Simulation summary

At the DFT (r2SCAN) level, a Zn atom (neighbours O at 1.92, 1.93 and 2.02 Å; H at 1.87 Å; nearest metal Ga at 2.93 Å; 1.87 Å from the defect) at an O vacancy holding one H (charge +1; as H on metal; the missing O was bonded to 2 In and 2 Zn; nearest metals Zn at 1.9 Å, In at 2.0 Å, In at 2.4 Å, Zn at 2.5 Å and Zn at 3.8 Å) in amorphous InGaZnO4 (remark: not checked against measurements; a learned potential made the glass; without the cell's charged background, about 0.2 eV higher per unit of positive charge; with the core hole its sign may differ) shows an initial-state Zn 1s binding-energy shift (relative to its element's mean in the defect-free film) of 0.52 eV and an initial-state Zn 1s binding-energy shift (relative to the same atom without the defect) of 0.80 eV.